Simulation summary

When Zr2CN [P3m1] is calculated with r²SCAN+SOC, the mean atomic volume is 12.6 Å³/atom.
When K2NbRuO6 [No. 123] is calculated with PBEsol (remark: doubtful), the formation energy is -1.93 eV per atom.
When HgZnSSe [No. 160] (-1% equibiaxial strain in (0001)) is calculated with r²SCAN (remark: without LO-TO splitting), the highest optical phonon frequency at Γ is 297 cm^-1.
When RuNiZn2 [P4/mmm] is calculated with PBEsol, the wavenumber of the lowest-lying optical phonon at the Brillouin zone centre (negative if imaginary) is 171.6 cm^-1.
When Ag2HgGeS3Te [No. 8] (+1.5% equibiaxial strain in (001)) is calculated with r²SCAN, the wavenumber of the lowest-lying optical phonon at the Brillouin zone centre (negative if imaginary) is 16.37 cm^-1.
When Ge2Si [No. 164] (-0.75% equibiaxial strain in (0001)) is calculated with PET-MAD-S 1.6 (machine-learned potential), the total energy per atom referenced to zero strain is 1.284 meV/atom and the mean in-plane stress σ_∥ (positive = tensile) is -1.273 GPa.
We ran HSE06 on MgTiRhAl [No. 216] and found that its formation energy is -0.69 eV per atom.
We ran HSEsol on Cd2HgSe3 [No. 9] (+1.5% equibiaxial strain in (001)) and found that its mean atomic volume is 28.5 Å³/atom.
When Na2BaSiSe4 [No. 121] is calculated with mBEEF, the m_e* is 0.47 m0.
We ran HSE06 on LuCoH6 [No. 166] (+2.25% (0001) biaxial strain, out-of-plane dimension fixed) and found that its computed minimum direct band gap is 3.425 eV.
When ScIn2N3 [No. 156] (+1% equibiaxial strain in (0001)) is calculated with r²SCAN, the lattice strain Δd/d_0 of the (0001) planes is -0.718 %.
When AlTe [R-3m] (started as C2/m) is calculated with r²SCAN+rVV10, the computed energy gap is 1.22 eV.
We ran r²SCAN+D3(BJ) on Au2S2IBr [No. 1] and found that its Γ-point frequency of the computational cell's topmost phonon branch is 416.8 cm^-1 and its enthalpy of mixing ΔH_mix from the P-1 end members AuSBr and AuSI is -2.272 meV/atom.
When ScInGaAl3P6 [No. 143] is calculated with r²SCAN, the static dielectric constant κ is 11.0.
We ran PBEsol on Mg3RhAl3Si2 [No. 189] and found that its ρ(300 K) is 16.1 μΩ·cm.
We ran r²SCAN on BeCd3Te3S [No. 8] and found that its density ρ is 5.457 g/cm³, its average nearest-neighbor distance is 2.432 angstrom, its lattice parameter along the a axis is 8.671 angstrom, its lattice constant b is 8.777 angstrom, its c is 7.397 angstrom and its lattice parameter β (conventional cell) is 124.6 °.
When Ba2ZnO2I2 [C2/m] is calculated with MGGAC, the computed minimum direct band gap is 4.784 eV.
When AgSbSe [No. 31] is calculated with r²SCAN, the density ρ is 6.760 g/cm³, the average nearest-neighbor distance is 2.616 angstrom, the lattice parameter along the a axis is 4.001 angstrom, the lattice constant b is 5.572 angstrom, the c is 6.802 angstrom and the ⟨d⟩ from the Ag site to its 6 NNs is 2.798 angstrom.
We ran PBEsol on Zr6In2N [No. 225] (remark: without LO-TO splitting) and found that its highest optical phonon frequency at Γ is 470 cm^-1.
We ran rVV10 on Ge2SSe3 [No. 8] (-1.2% equibiaxial strain in (001)) (remark: without LO-TO splitting) and found that its highest optical phonon frequency at Γ is 377 cm^-1.
When LiRhS2 [No. 164] is calculated with PET-OMat-S (machine-learned potential), the mean atomic volume is 15.9 Å³/atom.
We ran LDA+SOC on MnPt5 [No. 65] (-2% equibiaxial strain in (010)) and found that its near-Fermi-level density of states (DOS, window half-width ≈ 0.2 eV) is 1.110 states/eV per atom, its max. atomic spin moment m_s is 3.498 μB and its max. abs. orbital moment on a single atom is 0.049 μB.
When TaNb3As2P2 [No. 8] (-3.6% equibiaxial strain in (001)) is calculated with r²SCAN, the total energy per atom referenced to zero strain is 42.96 meV/atom and the mean in-plane stress σ_∥ (positive = tensile) is -12.03 GPa.
We ran PET-OMAD-S (machine-learned potential) on SrMgCu [No. 129] and found that its c44 is 20.39 GPa, its polycrystalline Poisson's ratio ν (Hill average) is 0.313, its longitudinal sound speed in the polycrystalline material is 3.543 km s⁻¹, its S-wave velocity of the polycrystalline material is 1.849 km s⁻¹ and its Debye temperature Θ_D from the average sound velocity is 209.9 K.